DFT results

SevenNet-l3i5 (machine-learned potential) predicts that ordered In0.5Al0.5P0.5Sb0.5 [R3m, No. 160] (under biaxial strain of +2% in the (0001) plane) has a lowest optical phonon at the zone centre (negative if imaginary) of 59.23 cm⁻¹.
DFT (PBEsol) gives iridium monosilicide [P213, No. 198] a lowest optical phonon at the zone centre (negative if imaginary) of 116.9 cm⁻¹.
MACE-MPA-0 (machine-learned potential) gives VTiSi [F-43m] a lowest optical phonon at the zone centre (negative if imaginary) of 205.3 cm⁻¹.
DFT (PBEsol) gives scandium aluminate [R3c, No. 161] a lowest optical phonon at the zone centre (negative if imaginary) of 236.8 cm⁻¹, a mean electronic relative permittivity of 4.242, a long-wavelength refractive index (mean over directions) of 2.060 and a birefringence (extraordinary less ordinary index) of -0.063.
r2SCAN+rVV10 predicts that 2H-tungsten diselenide has a lowest optical phonon at the zone centre (negative if imaginary) of 21.76 cm⁻¹.
PW91 predicts that Mg3SSeTe [P3m1, No. 156] has a lowest optical phonon at the zone centre (negative if imaginary) of 68.12 cm⁻¹.
DFT (PBEsol) predicts that cubic rhenium trioxide (uniaxial strain ε = +2% along [001]) has a lowest optical phonon at the zone centre (negative if imaginary) of 318.6 cm⁻¹.
EAM (force field) gives CoAg2Al [R-3m, No. 166] a lowest optical phonon at the zone centre (negative if imaginary) of 60.49 cm⁻¹.
SevenNet-l3i5 (machine-learned potential) gives Sc2InPAs2 [P-6m2, No. 187] a lowest optical phonon at the zone centre (negative if imaginary) of -39.57 cm⁻¹.
vdW-DF-cx gives SnSi5 [Imm2] a lowest optical phonon at the zone centre (negative if imaginary) of 85.46 cm⁻¹.
MACE-MPA-0 (machine-learned potential) predicts that SiGe [Cm] (+1.6% biaxial strain in the (010) plane) has a lowest optical phonon at the zone centre (negative if imaginary) of 101.5 cm⁻¹.
PET-OMat-S (machine-learned potential) gives HfWZn6 [P4/mmm, No. 123] a lowest optical phonon at the zone centre (negative if imaginary) of 95.68 cm⁻¹.
DFT (PBE) gives L12 TiZn3 [Pm-3m, No. 221] a lowest optical phonon at the zone centre (negative if imaginary) of 136.1 cm⁻¹.
DFT (r2SCAN) gives ScAlBN3 [P3m1, No. 156] a lowest optical phonon at the zone centre (negative if imaginary) of -76.62 cm⁻¹.
PBE+D3(BJ) gives ordered W0.5Mo0.5S2 [P-6m2, No. 187] (under biaxial strain of -1% in the (0001) plane) a lowest optical phonon at the zone centre (negative if imaginary) of 34.57 cm⁻¹ and a mean electronic relative permittivity of 12.09.
DFT (LDA) predicts that hexagonal CsMgCl3 [P63/mmc] (-4.5% biaxial strain in the (0001) plane, other dimensions held) has a lowest optical phonon at the zone centre (negative if imaginary) of 53.77 cm⁻¹.
PET-OMat-S (machine-learned potential) gives a nanosheet of SrPbPI a lowest optical phonon at the zone centre (negative if imaginary) of 48.53 cm⁻¹.
DFT (LDA) predicts that Al3P2As [Imm2, No. 44] ((001)-plane biaxial strain: +2.4%, cell clamped out of plane) has a lowest optical phonon at the zone centre (negative if imaginary) of 114.0 cm⁻¹ and a mean electronic relative permittivity of 8.862.
DFT (PBEsol) predicts that zinc-blende indium phosphide [F-43m, No. 216] (under biaxial strain of -2% in the (001) plane) has a lowest optical phonon at the zone centre (negative if imaginary) of 303.3 cm⁻¹.
GFN1-xTB (tight binding) gives diamond (carbon) (under biaxial strain of +3% in the (110) plane) a lowest optical phonon at the zone centre (negative if imaginary) of 1217 cm⁻¹.
PET-OMat-S (machine-learned potential) gives ZrMoN2 [P-6m2, No. 187] a lowest optical phonon at the zone centre (negative if imaginary) of 147.8 cm⁻¹.
DFT (PBEsol) predicts that Mn3Ge [Pm-3m, No. 221] (lattice parameters set to Ni3Ge values) has a lowest optical phonon at the zone centre (negative if imaginary) of 201.9 cm⁻¹.
PET-OMAD-S (machine-learned potential) predicts that RhPt [R-3m, No. 166] has a lowest optical phonon at the zone centre (negative if imaginary) of 129.5 cm⁻¹.
DFT (PBEsol) gives barium sulfite [P21/m, No. 11] a lowest optical phonon at the zone centre (negative if imaginary) of 76.71 cm⁻¹, a mean electronic relative permittivity of 3.231 and a long-wavelength refractive index (mean over directions) of 1.798.
SevenNet-l3i5 (machine-learned potential) predicts that Ti4PtSi3 [Pm, No. 6] has a lowest optical phonon at the zone centre (negative if imaginary) of 93.33 cm⁻¹.
PET-OMat-S (machine-learned potential) gives Mg6Zn2PN [P4/mmm, No. 123] a lowest optical phonon at the zone centre (negative if imaginary) of -152.6 cm⁻¹.
DFT (PBEsol) gives GaAl2 [P-3m1, No. 164] a lowest optical phonon at the zone centre (negative if imaginary) of 71.84 cm⁻¹.
MACE-MPA-0 (machine-learned potential) gives Ta2NbN3 [P-6m2, No. 187] a lowest optical phonon at the zone centre (negative if imaginary) of 104.1 cm⁻¹.
DFT (PBE) predicts that PtCoAl2 [P4/mmm, No. 123] has a lowest optical phonon at the zone centre (negative if imaginary) of 118.3 cm⁻¹.
DFT (LDA) gives rutile TiO2 [P42/mnm] (+3% biaxial strain in the (100) plane, other dimensions held) a lowest optical phonon at the zone centre (negative if imaginary) of -148.4 cm⁻¹.
DFT (PBE) predicts that Ta2S5 [Cmmm] has a lowest optical phonon at the zone centre (negative if imaginary) of -98.93 cm⁻¹.
DFT (PBEsol) predicts that Ge3Si [P3m1] (-0.75% biaxial strain in the (0001) plane) has a lowest optical phonon at the zone centre (negative if imaginary) of 49.37 cm⁻¹.